{"compound": "BaMgPH", "space_group": "P63mc", "system": "(0001) biaxial strain, ε = -2%", "method": "r²SCAN+D3(BJ)", "computed band gap [eV]": 1.36}
{"compound": "Ba2Fe2Rh2SbAs3", "space_group": "C2", "method": "MS-B86bl", "computed band gap [eV]": 0.00}